| Compound | System | Method | Remark | Thermochemical threshold energy at 0 K [eV] |
|---|---|---|---|---|
| dissociative attachment process e + GaH2F → F + GaH2⁻ in the gas phase | - | CCSD(T)//ωB97X-D3(BJ) | not checked against measurements | 4.55 |
| electron-induced heterolytic dissociation Sb(CF3)2 → Sb(CF3)⁻ + CF3⁺ in the gas phase | - | ωB97M-V//ωB97X-D3(BJ) | not checked against measurements | 9.28 |
| the gas-phase dissociative electron attachment e⁻ + Rh(Me-amd)(cod) → Rh(Me-amd)⁻ + cod | Me-amd: N,N'-dimethylacetamidinato, cod: 1,5-cyclooctadiene | PBE0-D3(BJ)//ωB97X-D3(BJ) | not checked against measurements; a ground state's spin is unsure | 3.38 |
| gas-phase dissociative ionization e⁻ + Ti(NH2)(NMe2) → Ti(NMe2) + NH2⁺ + 2 e⁻ | - | CCSD(T)//ωB97X-D3(BJ) | not checked against measurements; a structure keeps a stray imaginary mode; a ground state's spin is unsure | 15.37 |
| the gas-phase dissociative electron attachment e⁻ + Si(O)HMe → SiHMe⁻ + O | - | B2GP-PLYP-D3(BJ)//ωB97X-D3(BJ) | not checked against measurements | 5.83 |
| gas-phase ion-pair formation e⁻ + TeCl(NMe2) → TeCl⁻ + NMe2⁺ + e⁻ | - | PBE0-D3(BJ)//ωB97X-D3(BJ) | not checked against measurements; a ground state's spin is unsure; the ion is taken intact, though it has a lower isomer | 8.33 |
| dissociative attachment process e + MoFCl3 → Cl + MoFCl2⁻ in the gas phase | - | CCSD(T)//ωB97X-D3(BJ) | not checked against measurements | 1.15 |
| gas-phase dissociative ionization e⁻ + InH2(SiMe3) → InH2 + SiMe3⁺ + 2 e⁻ | - | ωB97M-V//ωB97X-D3(BJ) | not checked against measurements | 8.78 |
| process e⁻ + TaCl4(OSiH3) → TaCl4 + SiH3O⁻ (dissociative attachment, gas phase) | - | PBE0-D3(BJ)//ωB97X-D3(BJ) | not checked against measurements | 1.55 |
| gas-phase dissociative electron attachment e⁻ + Ir(MeCp)(CO) → Ir(CO) + MeCp⁻ | - | PBE0-D3(BJ)//ωB97X-D3(BJ) | not checked against measurements; a ground state's spin is unsure | 1.65 |
| the gas-phase ion-pair formation e⁻ + C2H5I → CH2ICH2⁺ (rearranged) + H⁻ + e⁻ | parent molecule: iodoethane | B2GP-PLYP-D3(BJ)//ωB97X-D3(BJ) | not checked against measurements | 10.80 |
| the gas-phase dissociative electron attachment e⁻ + AlMe2(NCO) → AlMe2 + NCO⁻ | - | ωB97M-V//ωB97X-D3(BJ) | not checked against measurements | 2.04 |
| e + HfHCl2 → Cl + HfHCl+ + 2e (dissociative ionization, gas phase) | - | B2GP-PLYP-D3(BJ)//ωB97X-D3(BJ) | not checked against measurements | 12.57 |
| gas-phase dissociative ionization e⁻ + Si(iBu)Cl2 → Si(iBu)Cl + Cl⁺ + 2 e⁻ | - | r²SCAN-D4//ωB97X-D3(BJ) | not checked against measurements | 16.75 |
| gas-phase dissociative electron attachment e⁻ + Si(OMe)3(OCH2CF3) → Si(OMe)2(OCH2CF3) + OCH3⁻ | - | r²SCAN-D4//ωB97X-D3(BJ) | not checked against measurements | 3.60 |
| ion-pair production in the gas phase (e + SeOF4 → SeOF3⁺ + F⁻ + e) | - | CCSD(T)//ωB97X-D3(BJ) | not checked against measurements | 9.95 |